Computed values

Q: What does GGA-PBE give for TiAl3-type Pd3In [I4/mmm] (started as I4/mmm (form 2)) (remark: doubtful: it includes the strain energy of another functional's geometry)?
A: The energy relative to the I4/mmm (form 1) phase is 7.110 meV per atom.